DFT results

| Crystal | Space group | Case | Method | Result |
|---|---|---|---|---|
| Cs2K2Cd3O5 | #2 | - | r2SCAN | calculated density 5.18 g/cm³; signed distance to the hull of all other phases (positive above) -16 meV atom⁻¹; E_coh per atom 2.99 eV/atom |
| CaZn2F6 | #162 | - | r2SCAN+rVV10 | calculated density 4.10 g/cm³; signed distance to the hull of all other phases (positive above) 24 meV atom⁻¹; E_coh per atom 4.34 eV/atom |
| Nb48Si16C | #3 | no spin | r2SCAN | calculated density 7.44 g/cm³; E_coh per atom 6.47 eV/atom; D(EF) 0.639 per eV per atom |
| hafnium carbodiimide (Hf(CN2)2) | #60 | - | r2SCAN | calculated density 3.80 g/cm³; signed distance to the hull of all other phases (positive above) 24 meV atom⁻¹; E_coh per atom 6.46 eV/atom |
| MnFeAl | #194 | - | r2SCAN | calculated density 5.71 g/cm³; signed distance to the hull of all other phases (positive above) 68 meV atom⁻¹; E_coh per atom 3.99 eV/atom; D(EF) 0.28 per eV per atom |
| Y16ZrRu15O48 | #2 | - | r2SCAN | calculated density 6.83 g/cm³; signed distance to the hull of all other phases (positive above) 91 meV atom⁻¹; E_coh per atom 6.30 eV/atom; D(EF) 0.20 per eV per atom |
| Ag4Cu8RhP3S16 | Cm | - | r2SCAN | calculated density 4.60 g/cm³; signed distance to the hull of all other phases (positive above) 41 meV atom⁻¹; E_coh per atom 3.60 eV/atom |
| Zn4Sn3RuP16O48 | #1 | - | r2SCAN | calculated density 3.52 g/cm³; signed distance to the hull of all other phases (positive above) 97 meV atom⁻¹; E_coh per atom 5.04 eV/atom |
| SrMn3(PO4)3 | #74 | - | r2SCAN+U | calculated density 3.75 g/cm³; signed distance to the hull of all other phases (positive above) -13 meV atom⁻¹ |
| NaBaRhH6 | #216 | - | r2SCAN | calculated density 3.80 g/cm³; signed distance to the hull of all other phases (positive above) -25 meV atom⁻¹; E_coh per atom 3.07 eV/atom |
| Nb(NS2)8(AsF6)7F6 | C2/m | - | rev-vdW-DF2 | calculated density 2.79 g/cm³; signed distance to the hull of all other phases (positive above) 65 meV atom⁻¹ |
| Zr2As3Se | #115 | no spin | r2SCAN | calculated density 6.83 g/cm³; E_coh per atom 4.66 eV/atom; D(EF) 0.272 per eV per atom |
| Zn15IrO12S4 | #8 | - | r2SCAN | calculated density 5.71 g/cm³; signed distance to the hull of all other phases (positive above) 151 meV atom⁻¹; E_coh per atom 3.61 eV/atom |
| Nb4ZnC2 | P63/mmc | - | r2SCAN | calculated density 7.61 g/cm³; E_coh per atom 6.54 eV/atom; D(EF) 0.366 per eV per atom |
| Sr7Mn4GaSb4O24 | #1 | - | HSE06 | calculated density 5.80 g/cm³; signed distance to the hull of all other phases (positive above) 66 meV atom⁻¹ |
| LuMoO4 | #13 | - | r2SCAN | calculated density 7.95 g/cm³; signed distance to the hull of all other phases (positive above) 13 meV atom⁻¹; E_coh per atom 6.44 eV/atom |